Sr3In2Sn2 (Immm, no. 71) by HSE06 => DOS near EF (about ±0.2 eV) 0.252 states/eV per atom